First-principles data

compound, system, method, remark, change in adsorption energy from the clean surface (positive if weaker) [eV]
Ru(tmm)(CO)3 adsorbed on Al-terminated RuAl(100) precovered with 14.9 Al per nm², "1.61 nm² cell, tmm: trimethylenemethane", rev-vdW-DF2, this method missed its lab check on clean surfaces; the surface itself rearranges; an adsorbed state may be short-lived; the layer is metastable; it binds differently on the clean surface, -0.14